DFT results

Within DFT-HSE06, silicon on the hafnium site near the interface of a-HfO₂ on a-In₃GaZn₂O₈ (within a-In₃GaZn₂O₈, 0.2 Å beyond interface 1, first shell of 6 O) (remark: one site in one model; a metastable level; the glass itself may hold the carrier; involves a charge at which the stack's own anions bond to each other; not converged with the cell's size; this method missed its lab check) is found to have a transition level above valence band of amorphous In3GaZn2O8 (+2/+1) of 1.54 eV, a transition level below conduction band of amorphous In3GaZn2O8 (+2/+1) of 0.73 eV, a transition level above valence band of amorphous HfO2 (+2/+1) of 1.95 eV and a transition level below conduction band of amorphous HfO2 (+2/+1) of 3.61 eV.

an O vacancy near the interface of SiO2 on 4H-SiC(1-100) (5.5 Å into the amorphous SiO2 from interface 1, at a site bonded to 2 Si, Fermi level at the VBM of 4H-SiC, against O2 molecules) was studied in HISS (remark: one site in one model; not checked against measurements), where its formation energy (charge +2) equals 4.77 eV, its formation energy (charge +1) equals 5.92 eV and its formation energy (charge 0) equals 6.54 eV.

Hf on Si's site next to P on Si's site in β-Si3N4 (P63/m) (in its lowest form at each charge) was studied in DFT-HSE06 (remark: not checked against measurements), where its change in formation energy at a hydrostatic volume change of -1.5% (charge -3, Fermi level at the valence band top) equals 353 meV, its change in formation energy at a hydrostatic volume change of +1.5% (charge -3, Fermi level at the valence band top) equals -369 meV, its change in formation energy at -2% biaxial strain in the (001) plane (charge -3, Fermi level at the valence band top) equals 994 meV, its change in formation energy at +2% biaxial strain in the (001) plane (charge -3, Fermi level at the valence band top) equals -1167 meV, its change in formation energy at -1% strain under uniaxial stress along [100] in the most favourable orientation (charge -3, Fermi level at the valence band top) equals 66 meV and its change in formation energy at +1% strain under uniaxial stress along [100] in the most favourable orientation (charge -3, Fermi level at the valence band top) equals -240 meV.

Within r2SCAN+rVV10, WF₆ adsorbed on α-Al₂O₃(0001) fluorinated to 5.1 terminal (μ1) F and 5.1 bridging F per nm² (coverage 0.73 × 10¹⁴ cm⁻², molecular state) is found to have a shortest bond from adsorbate W to surface F of 2.19 Å, a shortest bond from adsorbate F to surface Al of 1.82 Å and a largest change in W-F bond length on adsorption of 0.256 Å.

Within ωB97X-D3(BJ), the reactant complex of the gas-phase ligand exchange Nb((CH3)3CN)(N(CH3)2)3 + AlH(CH3)2 → NbH((CH3)3CN)(N(CH3)2)2 + Al(N(CH3)2)(CH3)2 (in the singlet electronic state) is found to have an entropy at 298 K and 1 bar relative to the separated reactants of -202.3 J/(mol K), a Nb-Al distance (additional bond between the two reactants) of 2.88 Å, a Nb-Al Mayer bond order (additional bond between the two reactants) of 0.19, a N-Al distance (additional bond between the two reactants) of 1.91 Å, a N-Al Mayer bond order (additional bond between the two reactants) of 0.68 and a total Hirshfeld charge on the first reactant's atoms of 0.24 e.

A Zn atom (bonded to 4 O; 3.92 Å from the defect) at an O vacancy holding one H (charge +1; as H on metal; the missing O was bonded to 1 Ga and 2 Zn; nearest metals Ga at 1.7 Å, Zn at 1.9 Å, Zn at 3.3 Å, Zn at 3.3 Å and Ga at 3.3 Å) in amorphous Ga-Zn mixed oxide with a molar Ga-to-Zn ratio of 1:2 was studied in DFT-r2SCAN (remark: such values missed their lab check; a learned potential made the glass), where its quadrupole coupling C_Q of ⁶⁷Zn equals 20.5 MHz and its field-gradient asymmetry η equals 0.63.

polar orthorhombic HfO₂ (space group 29) with cation-site Sc at 12.5% and compensating O vacancies on 3.12% of the O sublattice ((111) epitaxial film, biaxial strain of -2%, alloy modelled by one Hf₂₈Sc₄O₆₂ SQS, spatially uniform switching via a tetragonal structure) was studied in r2SCAN+rVV10 (remark: not checked against measurements; includes an atom's hop to another site; the tetragonal structure is distorted), where its switching barrier equals 56.8 meV per formula unit, its energy of the reversed state relative to the start, with the dopants left in place equals 18.1 meV per formula unit, its spontaneous polarization (half the charge switched along c) equals 52.2 μC/cm² and its spontaneous polarization (normal to the film) equals 31.1 μC/cm².

An O atom (bonded to 2 In and 2 Zn; to 1 In and 2 Zn without the defect; 3.14 Å from the defect) at an O vacancy holding one H (charge -1; as H on metal; the missing O was bonded to 1 In, 1 Ga and 2 Zn; nearest metals Ga at 2.0 Å, Zn at 2.1 Å, Zn at 2.1 Å, In at 2.5 Å and Ga at 3.3 Å) in amorphous InGaZnO_x (In/Ga/Zn molar ratio 3/1/2) was studied in DFT-r2SCAN (remark: not checked against measurements; a learned potential made the glass; it may ionize in a larger cell; metals trap two of the electrons, and in HSE06 such forms are almost never as stable as charge +1; without the cell's charged background, about 0.2 eV higher per unit of positive charge; with the core hole its sign may differ), where its initial-state O 1s binding-energy shift (relative to its element's mean in the defect-free film) equals -0.45 eV and its initial-state O 1s binding-energy shift (relative to the same atom without the defect) equals 0.32 eV.